Calculated properties

| Formula | Symmetry | System | Theory | Remark | Result |
|---|---|---|---|---|---|
| hexagonal palladium silicide Pd2Si | P-62m | boron in an interstitial position (B_i), B2H6 and H2 partial pressures of 1 bar each, compound formation neglected | r2SCAN | not checked against measurements; beyond the dilute limit, so only a formal value | log10 of the boron solubility (atoms per host atom) at 400 °C -1.9; log10 of the boron solubility (atoms per host atom) at 800 °C 1.0 |
| cubic BAs | F-43m | P_B at the B core of the 30° Shockley partial dislocation, Burgers vector 1/6⟨112⟩, line along ⟨110⟩, glide plane (111), core structure: glide set, with its core atoms paired along the line, one defect per 13.5 Å of line | HSE06 on r2SCAN geometries | the same calculation in r2SCAN missed its lab check in Si; includes the potential of a charged line, which depends on the cell | segregation energy to the dislocation with EF at VBM + 0.12 eV, sign chosen so that positive means attraction 1.69 eV; segregation energy to the dislocation with EF at VBM + 1.16 eV, sign chosen so that positive means attraction 1.81 eV |
| amorphous In-Ga-Zn oxide (In:Ga:Zn = 4:1:1) | - | Ga atom (bonded to 5 O; 3.28 Å from the defect) at an O vacancy holding two H (charge +2; as one H on metal and a hydroxyl; the missing O was bonded to 3 In and 1 Zn; nearest metals In at 2.1 Å, In at 2.3 Å, Zn at 2.3 Å, In at 2.6 Å and Ga at 3.3 Å) | HSE06 on r2SCAN geometries | such values missed their lab check; a learned potential made the glass; the sign means little, as η is near 1 | quadrupole interaction constant C_Q of the ⁷¹Ga nucleus -16.7 MHz |
| magnesium oxide MgO | - | gold-for-magnesium substitution (AuMg), defect charge +1, spin magnetic moment 2 μB | HSE06 (partly with r2SCAN force constants) + T-matrix | not checked against measurements; the defect's scattering is probably a little low; a charged defect's resonance can depend on the cell's size; leaves out scattering by the defect's spin or reorientation | lowest resonant phonon-scattering frequency, sharp or broad, from the scattering phase shifts 3.8 THz |
| amorphous Ga2O3 | - | Ga atom (neighbours O at 1.86, 1.88, 1.95 and 2.17 Å; H at 1.67 Å; nearest metal Ga at 2.94 Å; 1.67 Å from the defect) at an O vacancy holding one H (charge -1; as H on metal; the missing O was bonded to 3 Ga; nearest metals Ga at 1.9 Å, Ga at 2.0 Å, Ga at 2.2 Å, Ga at 3.0 Å and Ga at 3.2 Å) | r2SCAN | not checked against measurements; a learned potential made the glass; metals trap two of the electrons; without the cell's charged background, about 0.2 eV higher per unit of positive charge; with the core hole its sign may differ | initial-state Ga 1s core-level binding energy shift relative to the Ga average in the defect-free film -0.03 eV; initial-state ΔBE(Ga 1s) vs. the same atom without the defect 0.14 eV |
| alpha-Al2O3 | R-3c | vanadium-for-aluminum substitution, +2 charge state, 1 × 10²⁰ defects per cm³, at 300 K within the relaxation time approximation, excluding scattering by free carriers | r2SCAN + T-matrix and Boltzmann transport | this method missed its lab check on dopants that give free carriers; the defect's scattering is probably a little low | phonon frequency at 50% cumulative lattice thermal conductivity 4.2 THz; Λph at 50% cumulative κph 63 nm |
| SrF2(111) | - | ligand transfer F* + AlCl(CH3)2 → CH3* + AlFCl(CH3), which hands CH3 to a top Sr atom (originally bonded to 7 F), 1.29 nm² cell | ωB97M-V//r2SCAN+rVV10 | not checked against measurements | initial-state adsorption energy E_ads (negative values indicate binding) -1.95 eV; energy change of reaction, separated reactants to products after desorption 1.18 eV; energy of the adsorbed products relative to the separated reactants, before desorption -0.93 eV; product desorption energy 2.11 eV |
| P21/c monoclinic phase of HfO2 with Mg dopants on 6.25% of cation sites and Nb co-dopants on 12.5% | - | fully relaxed, single Hf26Nb4Mg2O64 SQS | r2SCAN+rVV10 | - | mean static dielectric constant at fixed strain 18.7; minimum principal value of the static relative permittivity tensor at fixed strain 15.3; intermediate principal static dielectric constant (strain-clamped) 19.5; largest principal static relative permittivity ε^S 21.4 |
| 4H-SiC | P63mc | Cl on C's site next to Ga on Si's site, 4H polytype, charge -2, C1 symmetry | HSE06 at r2SCAN's lattice | - | length of the shortest Cl–Si bond at the defect center 2.142 Å |
| Σ3 (112)[1-10] symmetric tilt CSL boundary in CsCl-type IrAl with Al substituted by Mn | - | Γ = 1/0.88 atoms/nm² | RPBE | not checked against measurements | change in ideal work of separation per segregant atom, Rice-Wang thermodynamic model, segregant at its most favourable site on either fracture surface (negative if embrittling) 0.40 eV |
| monoclinic HfO2 | - | carbon-tungsten pair (CO–WHf), charge -1, spin 1/2, on the O site with 4 Hf at a mean 2.20 Å, about C1 symmetry, nucleus: W with 1 C at 1.85 Å and 6 O at 2.00 to 2.71 Å, part of the defect and with the most spin | DD-PBE0 on HSE06 geometries | - | net spin within the atom's Voronoi cell 0.817 electrons |
| the gas-phase protolysis Si(CH3)4 + PH3 → CH3Si(CH3)2PH2 + CH4 | - | - | ωB97X-D3(BJ) | - | ΔS‡(298 K, 1 bar) relative to separated reactants on the singlet surface -138.1 J/(mol K); zero-point vibrational energy contribution to the enthalpy of activation from separated reactants along the singlet path 2.1 kJ mol⁻¹ |
| alpha-quartz SiO2 | P3221 | iridium in an interstitial position (Ir_i), charge 0, spin 1/2, about C1 symmetry, nucleus: Si with 4 O at 1.64 to 2.03 Å and 1 Ir at 2.25 Å, 2.25 Å from the atom with the most spin | DD-PBE0 on HSE06 geometries | - | net spin within the atom's Voronoi cell -0.020 electrons |
| amorphous In-Ga-Zn oxide (In:Ga:Zn = 3:1:1) | - | O atom (bonded to 2 In and 1 Zn at 1.93 to 2.09 Å), defect-free, quenched sample 8 | LAK on r2SCAN geometries | such values missed their lab check; a learned potential made the glass | C_Q(¹⁷O) 3.65 MHz |
| gallium nitride GaN | - | arsenic-iron pair (AsN–FeGa), charge +2, spin 5/2, about Cs symmetry, nucleus: Ga with 4 N at 1.93 to 1.96 Å, 3.27 Å from the atom with the most spin, mean of 4 alike | r2SCAN on HSE06 geometries | a state with opposed spins is lower; not HSE06's ground state; not a gapped ground state in this method | e²qQ/h for ⁶⁹Ga -7.65 MHz; net spin within the atom's Voronoi cell 0.011 electrons |
| β-Si3N4 | P63/m | interstitial Ir, charge +1, spin 1, about S6 symmetry, nucleus: N with 3 Si at 1.73 to 1.74 Å, 3.29 Å from the atom with the most spin, mean of 6 alike | HSE06 | - | smallest-magnitude principal value of the ¹⁴N hyperfine tensor -0.20 MHz; nitrogen-14 hyperfine interaction tensor eigenvalue with the middle absolute value -0.47 MHz; ¹⁴N hyperfine A-tensor eigenvalue with the largest absolute value -0.51 MHz; core spin-polarisation contribution to the ¹⁴N Fermi contact term 0.03 MHz |
| extra O atom at an interstitial site near the amorphous HfO2/amorphous InGaZn4O7 interface | - | site in a-InGaZn4O7 at 1.0 Å from interface no. 2, bound to 2 O in the +2 state and to 2 Hf plus 1 Zn in the -2 state | HSE06 | one site in one model; one charge is only metastable; the glass itself may hold the carrier; the defect moves or rebonds away from this site; not converged with the cell's size; its depth differs with its charge; this method missed its lab check; includes rebonding | configuration coordinate displacement ΔQ for the 0/-1 transition 27.2 amu^½ Å |
| zinc telluride ZnTe | - | iridium-for-zinc substitution (IrZn) | r2SCAN+rVV10 | this charge state isn't settled | Ir–Te nearest-neighbour bond length for charge +1 2.57 Å; displacement of Ir from the lattice site in charge state +1 0.24 Å; Ir–Te nearest-neighbour bond length for charge 0 2.63 Å; displacement of Ir from the lattice site in charge state 0 0.05 Å |
| gaseous In(OiPr) | - | name: isopropoxoindium | binary-encounter-Bethe (BEB) theory on G0W0 levels//ωB97X-D3(BJ) | this method missed its lab check | peak total electron-impact ionisation cross-section 15.4 Å² |
| O-vacancy center plus extra H in the near-interface region of the Si4O5N2/Si(001) structure | - | 0.6 Å into the a-Si4O5N2 from interface 1 | TASK | one site in one model; the same calculation in HSE06 missed its lab check | (+1/0) charge transition level above the Si VBM 0.11 eV; (0/-1) charge transition level above the Si VBM 0.29 eV |
| In2O3 in the amorphous state | - | O atom (bonded to 3 In; 3.16 Å from the defect) at interstitial H (charge -1; as H on metal; nearest metals In at 1.9 Å, In at 2.8 Å, In at 2.8 Å, In at 3.1 Å and In at 3.5 Å) | LAK on r2SCAN geometries | such values missed their lab check; a learned potential made the glass; usually not the lowest form at this charge | C_Q(¹⁷O) 4.90 MHz |
| diffusion of the pair of substitutional As and a vacancy on Si sites along the (211) twin boundary in C11b MoSi2 | - | - | PBEsol | not checked against measurements | E_segr vs the same defect in bulk MoSi2 (<0 = bound) -0.84 eV |
| amorphous In-Ga-Zn-O (In:Ga:Zn = 3:2:1) | - | O vacancy holding two H (charge +2) | r2SCAN | not checked against measurements; a learned potential made the glass; without the cell's charged background, about 0.2 eV higher per unit of positive charge; with the core hole its sign may differ | initial-state O 1s BE shift (avg. over non-OH O within 4 Å of the defect vs. same atoms without it, avg. of 8 sites) 0.20 eV; initial-state O 1s binding energy shift (averaged over non-hydroxyl O within 4 Å of the defect, relative to the same atoms in the defect-free structure, minimum of 8 sites) 0.04 eV; initial-state O 1s core-level shift (CLS) in binding energy, averaged over non-OH O within a 4 Å radius of the defect versus the same atoms in the pristine host, highest among 8 defect sites 0.26 eV |
| CH3-precovered (7.2 nm⁻²), Al-terminated Al3Ta(110) with adsorbed TaI5 | - | surface cell area 1.4 nm² | optB88-vdW//rev-vdW-DF2 | the same calculation in rev-vdW-DF2 missed its lab check on clean surfaces; an adsorbed state may be short-lived; the layer has a lower arrangement that the search missed; it binds differently on the clean surface | adsorption energy relative to that on the clean surface (positive = destabilized) 1.88 eV |
| tetragonal Ta | P42/mnm | sulfur in an interstitial position (S_i), energetically favored site, sulfur surrounded by 7 Ta, supplied by H2S decomposition giving off H2 | PBEsol on rescaled r2SCAN geometries | not checked against measurements | solution energy without ZPE correction -0.49 eV; solution energy E_sol with r²SCAN ZPE -0.55 eV |
| Si40O70 model of amorphous SiOₓ with x = 1.75 | - | reaction Si-Si + HCl → Si-Cl + H-Si of one molecule with one Si-Si bond, scission of a representative 2.38 Å Si–Si bond, attacked end attached to 3 O and 1 Si, leaving end to 3 O and 1 Si at 107°, 108° and 118° relative to the scissile bond | r2SCAN+rVV10 | not checked against measurements; the glass is a bond-switching model | E(pre-reaction complex) − E(empty glass) − E(free molecule) -0.12 eV |
| 4-atom Bi cluster on a free-standing MoS2 monolayer with 1/16 of the top-layer S atoms removed | - | putative global minimum, unreacted with the surface | r2SCAN+rVV10 | this method missed its lab check | average energy per atom needed to remove all atoms of the cluster from the surface to vacuum as free atoms 2.28 eV |
| an extra Cl atom in amorphous Ti42C17N41 | - | in one cell, at the most stable site, with nearby atoms Ti 2.38, Ti 2.42, N 2.64, Ti 2.98 Å away, without zero-point energy | RPBE on rescaled r2SCAN geometries | not checked against measurements; a learned potential made the glass | solution energy per atom at the most stable site relative to Cl2 gas -0.88 eV |
| amorphous GaZnO_x (Ga/Zn = 5/1) | - | Ga atom (bonded to 4 O at 1.82 to 1.86 Å) (the highest in coupling of 3 such), melt-quench model no. 3, without defects | LAK on r2SCAN geometries | such values missed their lab check; a learned potential made the glass | quadrupole interaction constant C_Q of the ⁷¹Ga nucleus 15.3 MHz |
| tetragonal intermetallic Ru2Al3 | I4/mmm | Ru randomly substituted for Al, defect concentration 6.0 per 100 sites overall, 10% on the Al sublattice, FM starting configuration, frozen lattice, orientationally averaged, 1/ρ = 1/ρ_↑ + 1/ρ_↓ | r2SCAN + Kubo-Greenwood on PBEsol geometries | spin mixing could raise it; this functional tends to overestimate metals' moments | residual resistivity ρ0 198 μΩ cm; concentration-normalised residual resistivity of the defects 33 μΩ cm per % of sites |
| amorphous GaZnO_x (Ga/Zn = 2/1) | - | O atom (neighbours Ga at 1.87 Å (which has 4 O), Ga at 1.93 Å (3 O), Zn at 2.09 Å (5 O), Zn at 2.16 Å (4 O); 2.83 Å from the defect) at an O vacancy (charge +1; the missing O was bonded to 2 Ga and 1 Zn; nearest metals Ga at 1.9 Å, Zn at 2.2 Å, Ga at 2.7 Å, Ga at 3.1 Å and Ga at 3.3 Å) | r2SCAN | a learned potential made the glass; this form is never the stable one in HSE06 | l = 0 component of the spin population in the atom's PAW augmentation sphere 0.007 electrons; on-site p spin magnetisation within the PAW radius 0.047 electrons |
| cubic Y2O3 | - | nitrogen-silicon pair (NO–SiY), charge 0, on the Y site with 6 O at 2.25 to 2.33 Å, atom: O with 1 Si at 1.73 Å and 3 Y at 2.43 to 2.47 Å, 1.7 Å from the defect | PBEsol ΔSCF on r2SCAN geometries | such values missed their lab check | binding-energy shift of the O 1s photoemission peak from its position in the defect-free material 0.80 eV |